DFT results

hybrid DFT (HSE06) run on C vacancy near the interface of SiO2 on 4H-SiC(11-20), 2.2 Å past interface 2 into 4H-SiC, position bonded to 4 silicon atoms (remark: one site in one model; one charge is only metastable; the defect moves or rebonds away from this site; a charge may be bound only by the small cell; this method missed its lab check) finished: E_t − E_v (0/-1), 4H-SiC = 3.46 eV, 0/-1 defect level measured down from the conduction-band bottom of 4H-SiC = -0.32 eV, (0/-1) charge transition level above the VBM of amorphous SiO2 = 5.57 eV, E_CBM(a-SiO2) − ε(0/-1) = 1.90 eV
TASK run on threefold-coordinated C atom with one dangling bond and three Si neighbours, near the interface between Al2O3 and 4H-SiC(0001), 1.0 Å into the 4H-SiC from its (000-1) carbon-face interface with Al2O3 (interface 2) (remark: one site in one model; one charge is only metastable; the same calculation in HSE06 failed its lab check) finished: E_t − E_v (+1/0), 4H-SiC = -0.43 eV